DFT results

AlGe₂InO₇ [Imma]
functional: GGA-PBEsol
remark: doubtful: the cell and its end members may not have kept one structure
energy relative to the composition-weighted average of In₂Ge₂O₇ and Al₂Ge₂O₇ in their Fd3̄m forms: -4.531 meV per atom